Simulation summary

high quartz (SiO₂), uniaxial [11̄00] strain of +1.5% | BKS (force field) | energy relative to the unstrained structure: 1.309 meV/atom | σ_uniaxial (tensile > 0): 2.058 GPa